m-HfO2, H(i)-N(i) associate, net spin 1 μB at charge -1 and 0 μB at charge -2, in a metastable form at charge -2 by HSE06 (remark: one charge is never the lowest (negative U); the same atoms are lower as another defect; such values missed their lab check) => emission width at 0 K (electron capture at charge -1) 0.61 eV
4H-SiC in P6_3mc, Si(i) center, net spin 0 μB at charge +4 and 1 μB at charge +3, in a metastable form at charge +3 by DD-r2SCAN (remark: one charge is never the lowest (negative U); an unsure charge correction; such values missed their lab check) => emission width at 0 K (electron capture at charge +4) 0.32 eV, emission width at 0 K (hole capture at charge +3) 0.47 eV
beta-Si3N4, Y(Si) center, net spin 2 μB at charge +1 and 1 μB at charge 0 by HISS (remark: it has rearranged away from the named sites; such values missed their lab check) => emission width at 0 K (electron capture at charge +1) 0.68 eV
wurtzite GaN in P63mc, Si on N's site, net spin 1 μB at charge +4 and 0 μB at charge +3, in a metastable form at charge +4 by r²SCAN (remark: it has rearranged away from the named sites; one charge is never the lowest (negative U); the same atoms are lower as another defect; an unsure charge correction; such values missed their lab check) => emission width at 0 K (electron capture at charge +4) 0.37 eV
beta-Ga2O3 in C2/m, V(Ga) center, on the Ga site with 4 O neighbours at a mean 1.84 Å, net spin 2 μB at charge +1 and 1 μB at charge 0 by HISS (remark: the same atoms are lower as another defect; one charge is never the lowest (negative U); the host also self-traps holes; such values missed their lab check) => emission width at 0 K (hole capture at charge 0) 0.56 eV
zinc-blende Si0.5Ge0.5 in F-43m, Mn(i) center, an ordered alloy, net spin 5 μB at charge +2 and 4 μB at charge +1 by HISS (remark: such values missed their lab check) => emission width at 0 K (hole capture at charge +1) 0.12 eV
α-quartz SiO2, Pd(Si) center, net spin 1 μB at charge +1 and 2 μB at charge 0 by DD-r2SCAN (remark: the spin is unsure; a lower state was found; such values missed their lab check) => emission width at 0 K (electron capture at charge +1) 0.57 eV, emission width at 0 K (hole capture at charge 0) 0.56 eV
diamond cubic Si in Fd-3m, Au(Si)-Sb(Si) associate, net spin 2 μB at charge 0 and 1 μB at charge -1 by DD-r2SCAN (remark: the spin is unsure; such values missed their lab check) => emission width at 0 K (electron capture at charge 0) 0.10 eV, emission width at 0 K (hole capture at charge -1) 0.11 eV